Computed values

tetragonal LiAgGa2Te4 (#82), +2.4% uniaxial strain along [110] / vdW-DF3-opt1 / atomic volume: 30.1 Å3/atom
rhombohedral CIN (#160), at 3 GPa / rVV10 / atomic volume: 21.0 Å3/atom